Computed values

ErPd₂Si₂ (I4/mmm, no. 139) was studied in r2SCAN, where its formation energy from the elements equals -0.97 eV atom⁻¹.

Within BEEF-vdW, Au₃Bi₂Sb (Cmcm, no. 63) (remark: doubtful: it includes the strain energy of another functional's geometry) is found to have a formation energy from the elements of 0.01 eV atom⁻¹.

Within LDA, dilithium peroxide (LiO) (Pnma, no. 62) (remark: doubtful: it includes the strain energy of another functional's geometry) is found to have a formation energy from the elements of -1.64 eV atom⁻¹. Experimentally, Li2O2 (P63/mmc) has a formation enthalpy of -634.3 kJ/mol (298.15 K).

Within SCAN, Nb4Mo2Si3Ge (Amm2) (remark: doubtful: it includes the strain energy of another functional's geometry) is found to have a formation energy from the elements of -0.50 eV atom⁻¹.

Within PBEsol, AsGa₂In₅P₆ (Cm, no. 8) is found to have a formation energy from the elements of -0.24 eV atom⁻¹.

Within r²SCAN+D3(BJ), rubidium bisulfide (RbHS) (P2₁/m, no. 11) is found to have a formation energy from the elements of -0.97 eV atom⁻¹. Experimentally, RbHS (R-3m) has a formation enthalpy of -62.4 kcal/mol (298 K).

Within r2SCAN, Co2NiAl (I-4m2) (remark: doubtful: it includes the strain energy of another functional's geometry) is found to have a formation energy from the elements of -0.25 eV atom⁻¹.

La₈P₄SSe₂ (C2/m, no. 12) was studied in rev-vdW-DF2 (remark: doubtful: it includes the strain energy of another functional's geometry), where its formation energy from the elements equals -1.73 eV atom⁻¹.

Within SevenNet-l3i5 (machine-learned potential), Hf3Pt2PdZnIn2 (Amm2) is found to have a formation energy from the elements of -0.76 eV atom⁻¹.

C₂SiTi (P4̄m2, no. 115) was studied in AM05, where its formation energy from the elements equals 0.00 eV atom⁻¹.

AuInNi₂Sb (P3m1, no. 156) was studied in LDA (remark: doubtful: it includes the strain energy of another functional's geometry), where its formation energy from the elements equals -0.11 eV atom⁻¹.

Within PBEsol, ordered Si₀.₅Ge₀.₅C₂N₄ (P4̄3m, no. 215) (remark: doubtful: two programs disagree under PBEsol) is found to have a formation energy from the elements of -0.03 eV atom⁻¹.

CV₃Zr₃ (Fd3̄m, no. 227) was studied in r2SCAN, where its formation energy from the elements equals -0.24 eV atom⁻¹.

ordered In₀.₇₅Al₀.₁₂₅Ga₀.₁₂₅Sb (Amm2, no. 38) was studied in MS2 (remark: doubtful: it includes the strain energy of another functional's geometry), where its formation energy from the elements equals -0.10 eV atom⁻¹.

Within MACE-MPA-0 (machine-learned potential), Bi₄CdCu₄Sn₃ (P4̄3m, no. 215) is found to have a formation energy from the elements of 0.07 eV atom⁻¹.

Within HSE06, PbTe₂ (I4/mcm, no. 140) (remark: doubtful: it includes the strain energy of another functional's geometry) is found to have a formation energy from the elements of -0.26 eV atom⁻¹.